{"formula": "In-Ga-O in the amorphous phase (In:Ga at. ratio 2:1)", "case": "In atom (bonded to 6 O; 3.26 Å from the defect) at an O vacancy with one H 4.1 Å away (charge -1; as H on metal; the missing O was bonded to 1 In and 2 Ga; the metals nearest to the vacant site are In at 1.6 Å, In at 1.6 Å, In at 2.9 Å, In at 3.2 Å and Ga at 3.5 Å)", "xc": "DFT-r2SCAN", "remark": "such values missed their lab check, which had only other elements; a learned potential made the glass; metals trap two of the electrons, and in HSE06 such forms are almost never as stable as charge +1", "quadrupole coupling C_Q of ¹¹⁵In [MHz]": 243, "field-gradient asymmetry η": 0.40}
{"formula": "fluorite calcium fluoride", "case": "platinum at an interstitial site, best-case growth conditions for incorporation, μ_Pt = 0 eV with the elemental standard state as zero", "xc": "r²SCAN with HSE06 band edges", "remark": "a lower state may be missing; the guest may have taken a host atom's site; an unsure finite-size correction; not checked against measurements", "formation energy with Fermi level at valence band top (charge +4) [eV]": -5.75, "formation energy with Fermi level at valence band top (charge +3) [eV]": -3.94}
{"formula": "GaP (F-43m) with 6.25% of the P atoms replaced by Si (1.5×10²¹ cm⁻³)", "case": "neutral dopants on a regular lattice, r2SCAN cell of the dopant-free crystal, SOC off", "xc": "DFT-r2SCAN", "remark": "the same calculation in HSE06 missed its lab check; the mass is rough, as the band is strongly mixed", "optical effective mass of the holes [m_e]": 0.473, "unscreened plasma energy [eV]": 2.12}
{"formula": "α-cristobalite SiO2(101) slab terminated with Cl at an areal density of 4.9 nm⁻²", "case": "etch step (*O)3SiCl + HCl(g) + H2O(g) → (*O)2SiCl2 + *OH + H2O(g) (HCl breaking the Si-O back bond, with H2O as the proton's relay), computational cell spanning 1.63 nm² in the surface plane", "xc": "HSE06-D3(BJ)//r²SCAN+rVV10", "remark": "not checked against measurements; a better way to the gas may need less", "desorption energy of the gaseous product [eV]": 0.39}